Q: What does DFT (r2SCAN) give for the (1 0 0) surface of Ca₃GeN (Pm-3m)?
A: The specific surface energy is 0.77 J m-2.

Task: estimate the r²SCAN+rVV10 result for the (0 0 1) surface of Zr₂CuSi₂ (C2/m).
Answer: specific surface energy 2.15 J m-2

Task: estimate the r²SCAN+rVV10 result for the (011) surface of Sb2OF8 (P2/c).
Answer: specific surface energy 0.16 J m-2

Q: What does DFT (r2SCAN) give for the (0 1 0) surface of Nb₄₈Si₁₅As (P1)?
A: The specific surface energy is 2.51 J m-2.

Task: estimate the DFT (r2SCAN) result for the (10-11) surface of Zr₇Pd₃ (P6₃mc).
Answer: specific surface energy 1.70 J m-2

Task: estimate the DFT (r2SCAN) result for the (1 1 -1) surface of Sr₈Zr₇MoO₂₄ (P-1).
Answer: specific surface energy 1.32 J m-2

Task: estimate the r²SCAN+rVV10 result for the (1 0 2) surface of Ag₂MgGeTe₄ (I-42m).
Answer: specific surface energy 0.41 J m-2

Q: What does DFT (r2SCAN) give for the (21-34) surface of Ca₃MoO₆ (R-3)?
A: The specific surface energy is 0.95 J m-2.

Task: estimate the DFT (r2SCAN) result for the (20-21) surface of WRu₃ (P6₃/mmc).
Answer: specific surface energy 3.00 J m-2

Q: What does DFT (r2SCAN) give for the (22-1) surface of BiCu8In7Se8S8 (C2)?
A: The specific surface energy is 0.39 J m-2.

Task: estimate the DFT (r2SCAN) result for the (210) surface of ZrPdSi (Pnma).
Answer: specific surface energy 1.84 J m-2

Task: estimate the r²SCAN+rVV10 result for the (0 1 -1) surface of CoIn₃Al₈Sb₁₂ (P1).
Answer: specific surface energy 0.79 J m-2